Simulation summary

According to SevenNet-0 (machine-learned potential), CuS₂Sc in R-3m has a VRH shear modulus G of 13.58 GPa, a Young's modulus E in the Hill approximation of 37.97 GPa, an elastic tensor component C11 of 78.48 GPa, an elastic tensor component C12 of 29.21 GPa, an elastic tensor component C13 of 51.09 GPa and an elastic tensor component C33 of 216.6 GPa.